First-principles data

## rhombohedral SrZrN₂ (R3̄m, No. 166), (101̄4) slab, N termination above SrZr
r2SCAN results
tensile surface stress averaged over directions: 2.1 N/m

## trigonal MgInAlF₆ (P312, No. 149), (112̄0) slab, F termination above F and F
r2SCAN results
surface energy: 0.47 J/m2

## monoclinic YCrO₄F (C2/m, No. 12), (1 1 0) slab, a half-occupied layer of O termination above a half-occupied layer of O and Cr, from the bulk band edges
r2SCAN results
ionization energy: 8.61 eV

## rhombohedral HgCdO₂ (R3̄m, No. 166), Li dopant on a Cd site (Li(Cd))
r²SCAN with HSE06 band edges results
transition level above valence band (0/-1): 0.23 eV
transition level below conduction band (0/-1): 1.69 eV

## orthorhombic ZnBeTe₂ (Pmn2₁, No. 31), Te vacancy (V(Te)), under growth conditions most conducive to the defect, on the 2a site at (0, 0.1, 0.38)
r²SCAN+rVV10 with HSE06 band edges results
remark: further charges may be stable
formation energy with Fermi level in mid gap: 2.15 eV

## Ba2Y(CO3)2F3 (Pbcn), Ba on Y's site
r²SCAN with HSE06 band edges results
remark: further charges may be stable
transition level above valence band (0/-1): 1.75 eV
transition level below conduction band (0/-1): 5.62 eV

## triclinic Ba₃Ga₄O₉ (P1̄, No. 2), (0 1 0) slab, O termination above 2 Ga and, on the other side, Ba termination above O
r2SCAN results
mean surface energy: 0.90 J/m²
filled surface states above valence top: 0.32 eV
mean tensile surface stress averaged over directions: -0.1 N/m

## B20 manganese monosilicide (P2₁3, No. 198), (1 1 1) slab, a half-occupied layer of Si termination above 3 Mn
r2SCAN results
work function: 4.31 eV

## BiF3 (P-3c1), (10-11) surface, ending in F over half a plane of F, half a plane of F and Bi, from the bulk band edges
HSE06 results
ionization energy: 9.24 eV

## rhombohedral Ca₄Ag₃Bi (R3̄m, No. 166)
r2SCAN results
nearest neighbours (Ca–Ag): 3.03 Å
nearest neighbours (Ca–Bi): 3.26 Å

## RbSbF6 (R-3), (10-11) surface, ending in half a plane of Rb over F, from the bulk band edges
HSE06 results
ionization energy: 9.63 eV

## trigonal Hf₂Ti₃N₄ (P3̄m1, No. 164), (0001) slab, Ti termination above N and Hf
r2SCAN results
surface energy: 2.56 J/m2

## monoclinic HZO (Pc, No. 7), hafnium–oxygen divacancy (V(Hf)–V(O)), ordered alloy
HSE06 results
remark: the host may rearrange around v_Hf–v_O(+2); a lower state of v_Hf–v_O(+2) may be missing; v_Hf(0) can rearrange into a lower defect; the host may rearrange around v_Hf(0); v_Hf can rearrange into a lower defect
binding energy (positive if they attract) (Fermi level at the host's own trapped hole's level): 1.43 eV

## tetragonal BaSr₂AlO₄F (I4/mcm, No. 140), (1 1 2) slab, a half-occupied layer of Al₂F₂ termination above O, from the bulk band edges
r2SCAN results
ionization energy: 4.96 eV

## ThCr2Si2-type CeIr₂Si₂, (1 0 1) slab, Si termination above Ir
r2SCAN results
moment within spheres of topmost atoms (Ce): 0.91 μB

## orthorhombic YCrB₄ (Pbam, No. 55), (2 1 1) slab, YCrB₄ termination above YCrB₄
r2SCAN results
moment within spheres of topmost atoms (Cr): 2.28 μB

## wurtzite BeO (P63mc), B on Be's site next to a vacancy of Be
PBE0 results
binding energy (positive if they attract) (B_Be(+1) + v_Be(+1) → B_Be–v_Be(+2)): -0.27 eV
binding energy (positive if they attract) (B_Be(+1) + v_Be(0) → B_Be–v_Be(+1)): 0.54 eV
binding energy (positive if they attract) (B_Be(+1) + v_Be(-1) → B_Be–v_Be(0)): 1.12 eV
binding energy (positive if they attract) (B_Be(+1) + v_Be(-2) → B_Be–v_Be(-1)): 1.64 eV
binding energy (positive if they attract) (B_Be(-1) + v_Be(-2) → B_Be–v_Be(-3)): -0.20 eV

## rhombohedral Al₂(CN₂)₃ (R3̄c, No. 167), N on the Al site (N(Al)), in equilibrium with the competing phases the host would decompose into
r²SCAN with HSE06 band edges results
formation energy with Fermi level at valence band top (charge +2): 6.57 eV
formation energy with Fermi level at valence band top (charge 0): 7.00 eV
formation energy with Fermi level at valence band top (charge -1): 9.02 eV

## Ca2Ir2Ge (C2/c), (11-1) surface, ending in Ca over Ge
r2SCAN results
tensile surface stress averaged over directions: 1.0 N/m

## Sr6Ge5N2 (Pmmn), (011) surface, ending in Sr over Ge
r2SCAN results
tensile surface stress averaged over directions: 0.2 N/m

## trigonal BaSr₂O₃ (P3̄m1, No. 164), (101̄0) slab, O (out of SrO) termination above Sr (out of SrO) and BaO, from the bulk band edges
HSE06 results
ionization energy: 5.48 eV

## wollastonite (calcium metasilicate) (P1̄, No. 2), (1 0 1̄) slab, O (out of Ca₂O) termination above 2 Ca (out of Ca₂O) and O, from the bulk band edges
r2SCAN results
electron affinity: 0.44 eV

## Pd3P2S8 (P-3m1), (0001) surface, ending in S over P, from the bulk band edges
r²SCAN+rVV10 results
electron affinity: 4.85 eV

## monoclinic barium hexachloroplatinate (C2/c, No. 15), interstitial Ba (Baᵢ)
r²SCAN+rVV10 with HSE06 band edges results
remark: further charges may be stable
unpaired electrons (charge +2): 0.00
unpaired electrons (charge +1): 1